According to HSE06, the Sn(Ga)-Vac(Ga) complex in wurtzite gallium mononitride (charge -1, spin 1/2, about C1 symmetry, nucleus: Ga with 4 N at 1.92 to 1.96 Å, 1.92 Å from the atom with the most spin, the higher in isotropic coupling's size of 2 such) (remark: the isotropic part lacks core polarization) has an isotropic hyperfine parameter a(⁶⁹Ga) of -105 MHz and an anisotropic part (A∥ − a_iso)/2 of the ⁶⁹Ga hyperfine interaction of 1.22 MHz. At the r2SCAN on HSE06 geometries level, a C(O) center in beta-gallium sesquioxide (#12) (charge +3, spin 1/2, on the O site with 3 Ga at a mean 1.91 Å, about C1 symmetry, nucleus: Ga with 4 O at 1.79 to 1.95 Å, 2.59 Å from the atom with the most spin) (remark: this charge is never the stable one; the isotropic part lacks core polarization; in a test radical the isotropic part was over 25% off the all-electron value) shows an isotropic hyperfine parameter a(⁶⁹Ga) of 118 MHz and an anisotropic part (A∥ − a_iso)/2 of the ⁶⁹Ga hyperfine interaction of 6.36 MHz. At the HSE06 level, a Vac(In) center in indium gallium zinc oxide (#10) (Ga and Zn ordered in rows, charge -2, spin 1/2, on the In site with 6 O at a mean 2.19 Å, about Cs symmetry, nucleus: Ga with 5 O at 1.86 to 2.21 Å, 4.62 Å from the atom with the most spin, mean of 2 alike) (remark: the isotropic part lacks core polarization) shows an isotropic hyperfine parameter a(⁶⁹Ga) of -2.78 MHz and an anisotropic part (A∥ − a_iso)/2 of the ⁶⁹Ga hyperfine interaction of 0.25 MHz.